DFT results

We ran N12-SX on BrO4Rb (100) [Pnma] (9.4 Å thick) and found that its calculated minimum direct energy gap is 5.780 eV.